Computed values

Within HSE06 hybrid DFT, Cu2ZnSiTe4 (space group I-4) is found to have a calculated minimum direct band gap of 1.45 eV. Measurements on Cu2ZnSiTe4 (tetragonal, I-42m) find a band gap of 1.47 eV.
Within HSE06 hybrid DFT, γ-stannous fluoride (space group P41212) is found to have a calculated minimum direct band gap of 4.86 eV.
NaSbP2Se6 (space group P21) was studied in HSE06 hybrid DFT, where its calculated minimum direct band gap equals 2.46 eV.
Li4(BH4)Cl3 (space group Cc) was studied in HSE06 hybrid DFT, where its calculated minimum direct band gap equals 7.65 eV.
Within HSE06 hybrid DFT, LiGaCl4 (space group P21/c) is found to have a calculated minimum direct band gap of 6.00 eV.
Within HSE06 hybrid DFT, K2SbO(PO4) (space group P4/nmm) is found to have a calculated minimum direct band gap of 5.01 eV.
Within HSE06 hybrid DFT, ScICl4 (space group C2/c) is found to have a calculated minimum direct band gap of 2.88 eV and a calculated fundamental gap including spin–orbit effects of 2.70 eV.
Tl5S2I (space group I4/mcm) was studied in r2SCAN meta-GGA, where its calculated minimum direct band gap equals 1.06 eV.
Tl2Ge4O9 (space group P63/m) was studied in HSE06 hybrid DFT, where its calculated minimum direct band gap equals 4.14 eV and its calculated fundamental gap including spin–orbit effects equals 3.91 eV.
Within HSE06 hybrid DFT, Li2GeTe3 (space group Cmc21) is found to have a calculated minimum direct band gap of 1.86 eV, a crystal density of 4.25 g cm⁻³ and a decomposition energy ΔEd (compound minus competing phases) of 17 meV atom⁻¹.
NaAgF2 (space group R-3m) was studied in HSE06 hybrid DFT, where its calculated minimum direct band gap equals 5.06 eV.
PmTaO4 (space group C2/c) was studied in HSE06 hybrid DFT (remark: 4f levels left out), where its calculated minimum direct band gap equals 5.89 eV.
Li2ZnMo2N4 (space group P63mc) was studied in HSE06 hybrid DFT, where its calculated minimum direct band gap equals 2.37 eV.
YBi2O3Cl3 (space group C2/m) was studied in HSE06 hybrid DFT, where its calculated minimum direct band gap equals 5.02 eV.
BiBrF2 (space group P-3m1) was studied in HSE06 hybrid DFT, where its calculated minimum direct band gap equals 2.82 eV.
Within HSE06 hybrid DFT, Tl2CdGeTe4 (space group I-42m) is found to have a calculated minimum direct band gap of 0.76 eV.